Computed values

We ran r2SCAN meta-GGA on ZnCd₄Se₂Te₃ in Imm2 and found that its a is 4.455 Å, its b lattice parameter is 4.456 Å and its lattice parameter c is 31.47 Å.

We ran HSE06 hybrid DFT on Zn₂PdTi in F-43m and found that its density of states within about 0.4 eV of the Fermi energy is 0.382 states/eV per atom.

When Mg3Zn3B2N6 in I4mm is calculated with r2SCAN meta-GGA, the median of the energy distribution of optical transitions is 6.673 eV and the ΔE_mix vs. P4/mmm Mg₃BN₃ and P4/mmm Zn₃BN₃ is -22.58 meV atom⁻¹.

We ran optB88-vdW on the (0001) Ni₇Fe₂ surface in P-31m (6.0 Å film) and found that its calculated bandgap energy is 0.00 eV.

We ran r2SCAN+rVV10 on Cu substituting for Zn (site 2 of 2) in HZn2BO4 in P21 (1 in 8) (remark: doubtful: it relaxed to a cell whose proportions differ from the given one's by over 8%) and found that its total magnetic moment per cell is 1 μ_B and its largest atomic spin magnetic moment is 0.698 μ_B.

We ran HSE06 hybrid DFT on the (001) TlCsTeSe₂ surface in C2/m (9.0 Å film) (remark: doubtful: it includes the strain energy of another functional's geometry) and found that its specific surface energy is 0.05 J/m².

When a neutral Bi-site vacancy in Bi₂GaZr₃Hf₃ in P-62m (27-atom cell, from the pure elements) is calculated with PET-OMat-S (machine-learned potential), the defect formation energy is 3.14 eV.

When the (110) VTiO₄ surface in Pmc2₁ (10.4 Å film) is calculated with r2SCAN meta-GGA, the electron affinity χ is 5.41 eV.

When Ta10Ge7 in P-31m is calculated with PET-MAD-S 1.6 (machine-learned potential), the GH is 88.94 GPa, the Hill-averaged Young's modulus is 226.7 GPa, the stiffness matrix element C11 is 304.3 GPa, the stiffness matrix element C12 is 121.2 GPa, the stiffness matrix element C13 is 90.63 GPa and the stiffness matrix element C33 is 294.3 GPa.

When YSi2 in Fddd is calculated with HISS, the density of states within about 0.4 eV of the Fermi energy is 0.314 states/eV per atom.

When W substituting for Si (site 2 of 3) in orthorhombic BaSi2 in Pnma (1 in 16) is calculated with EV93, the total magnetic moment per cell is 4.004 μ_B and the largest atomic spin magnetic moment is 1.881 μ_B.

When Sr2Zn4Ga3Ge in C222 is calculated with DFT (PBEsol), the density of states within about 0.4 eV of the Fermi energy is 0.353 states/eV per atom.

We ran revPBE0 on GaIn₅Sb₆ in Cm and found that its calculated max. energy gap near EF is 0.527 eV and its calculated highest occupied to lowest unoccupied eigenvalue gap is 0.527 eV.

We ran DFT-LDA on a neutral C-site vacancy (next to 2 C) in C₃Se₂Cl₄ in P2₁/m (36-atom cell, from the pure elements) (remark: doubtful: it includes the strain energy of another functional's geometry) and found that its defect formation energy is 1.88 eV.

We ran DFT (PBEsol) on the (110) CoIrGe₂ surface in P4/mmm (4.1 Å film) and found that its average distance from each atom to its closest neighbor is 2.506 Å, its film thickness t from the outermost nuclear positions is 2.296 Å and its shortest interatomic distance is 2.481 Å.

We ran MACE-MPA-0 (machine-learned potential) on Ca4Zn2Cd2As3P in Pm and found that its enthalpy of formation is -0.70 eV atom⁻¹.

When Cu₂NiCo in P3m1 is calculated with EAM (force field), the stiffness matrix element C44 is 52.79 GPa, the ν (Hill average) is 0.303, the longitudinal sound velocity vl (polycrystalline) is 5.056 km s⁻¹, the polycrystalline transverse sound velocity is 2.686 km s⁻¹ and the Debye temperature (elastic) is 396.6 K.

When Sc₂CF₂ in R-3m is calculated with rev-vdW-DF2, the effective mass of electrons is 0.66 m0.

When a neutral C vacancy (site 2 of 2) in Zr8Ge2C3N3 in P-3m1 (48-atom cell, from the pure elements) is calculated with r2SCAN+SOC (remark: doubtful: it includes the strain energy of another functional's geometry), the defect formation energy is 2.62 eV.

We ran r2SCAN meta-GGA on the (110) Ru₄VZr₅ surface in P4/mmm (9.1 Å film) (remark: doubtful) and found that its specific surface energy is 1.91 J/m².

We ran MACE-MPA-0 (machine-learned potential) on substitutional Pd on the Ir site (site 2 of 3) in NiIr₂Sc₃ in P-3m1 (1 in 12) and found that its substitution energy E_sub is 0.13 eV.

When Rh₃Ru in I4/mmm is calculated with DFT (PBEsol), the density of states within about 0.2 eV of the Fermi energy is 1.149 states/eV per atom, the GH is 189.4 GPa, the Hill-averaged Young's modulus is 471.8 GPa, the stiffness matrix element C11 is 500.7 GPa, the stiffness matrix element C12 is 213.5 GPa and the stiffness matrix element C13 is 214.2 GPa.

We ran r2SCAN meta-GGA on substitutional Sn on the As site (site 1 of 2) in Ga₃In₃P₄As₂ in P1 (1 in 6) and found that its substitution energy E_sub is 2.13 eV.

We ran MVS on the (001) SnS surface in P4/nmm (11.5 Å film) and found that its valence band maximum below the vacuum level is 4.70 eV. In experiments on SnS (Pnma), the ionisation energy is 4.71 eV (single crystal, 300 K, XPS).